First-principles data

evGW0@r2SCAN gives AgLi2LaP2 (P-3m1) (+3% uniaxial strain along [0001]) a calculated Eg of 0.59 eV.
MS1 gives Cu2In (P4/nmm) a mean atomic volume of 15.1 Å³/atom.
vdW-DF-cx predicts that LaZrCo2Ge2 (P-3m1) has a density of states N(E) averaged over approximately EF ± 0.2 eV of 0.650 states/eV per atom.
vdW-DF predicts that monoclinic MgAgScTe3 (Cm, No. 8) has an E_form of -0.77 eV per atom.
HSE06 predicts that cubic CoMn (Pm-3m, No. 221) (remark: doubtful) has an E_form of -0.02 eV per atom.
HSE12 gives rhombohedral KRhSe2 (R3m, No. 160) (remark: doubtful: the k-points may have missed a band edge, or a crossing of bands) a calculated Eg of 2.12 eV.
vdW-DF-cx gives rhombohedral Ag2Zn3Al (R-3m, No. 166) a mean atomic volume of 15.4 Å³/atom.
HSE06 predicts that cubic CoRh7 (Fm-3m, No. 225) (remark: not the ground state) has a net magnetization of 0.41 μ_B/atom.
r2SCAN gives rhombohedral Cd3HgS2Se2 (R3m, No. 160) ([0001], [11-20] shear strain component = +3.38%) a lowest Γ-point phonon frequency excluding acoustic modes (imaginary reported as negative) of 19.52 cm⁻¹.
PBEsol gives Pt4Pd3Si (I4/mmm) an elastic stiffness constant C33 of 306.4 GPa, an elastic stiffness constant C44 of 88.40 GPa, a ν (Hill average) of 0.392, a polycrystalline longitudinal sound velocity of 4.461 km s⁻¹, a transverse acoustic velocity vT in polycrystalline form of 1.884 km s⁻¹ and a Debye temperature derived from elastic moduli of 260.3 K.
PET-MAD-S 1.6+D3(BJ) (machine-learned potential) gives cubic Li3N (Pm-3m, No. 221) (under uniaxial strain of +3% in the [001] direction, other dimensions fixed) a total energy per atom referenced to zero strain of 4.464 meV per atom and a uniaxial stress (tension positive) of 3.226 GPa.
BEEF-vdW predicts that trigonal ZrHfAlC (P-3m1, No. 164) has an E_form of -0.70 eV per atom.
r2SCAN gives Zn8SeTe7 (P3m1) (-1% biaxial strain in the (10-10) plane) a total energy per atom referenced to zero strain of 1.724 meV per atom and a mean in-plane stress σ∥ (positive = tensile) of -1.002 GPa.
r2SCAN+rVV10 gives ZnHg3S2Te2 (R3m) a mean atomic volume of 28.4 Å³/atom.
r2SCAN+D3(BJ) predicts that La2Al3Ga (Pmm2) has an E_form of -0.59 eV per atom.
PBEsol gives rhombohedral Sc4S (R-3m, No. 166) (at p = 1 GPa) a calculated Eg of 0.00 eV.
PBEsol gives tetragonal Nb3Au (P4/mmm, No. 123) (remark: without LO-TO splitting) a highest-frequency Γ mode without LO–TO splitting of 239 cm⁻¹.
rVV10 predicts that rhombohedral HfSn2Se6 (R-3, No. 148) (at p = 2 GPa) has a lowest Γ-point phonon frequency excluding acoustic modes (imaginary reported as negative) of 26.96 cm⁻¹.
N12 gives Ca2Mg2PAsI2 (P2/m) (remark: doubtful) an orientationally averaged electronic relative permittivity εr,∞ of 7.388 and a n∞ (orientational average) of 2.718.
HSE06 predicts that rhombohedral Al4NP3 (R3m, No. 160) has a calculated Eg of 1.20 eV.
rSCAN gives Ti2AlSn (I-4m2) (remark: doubtful: it includes the strain energy of another functional's geometry) an E_form of -0.38 eV per atom.
r2SCAN predicts that orthorhombic ScGe (Cmcm, No. 63) ([001], [100] shear strain component = +1.5%) (remark: without LO-TO splitting) has a highest-frequency Γ mode without LO–TO splitting of 269 cm⁻¹.
r2SCAN predicts that trigonal Ba3PbZr2O9 (P-3m1, No. 164) has a mean atomic volume of 15.1 Å³/atom.
HSE06 predicts that cubic Rb2AuI (Fm-3m, No. 225) (in the unit cell of Cs2AuI) has a calculated lowest direct band-gap energy E_dir of 3.225 eV.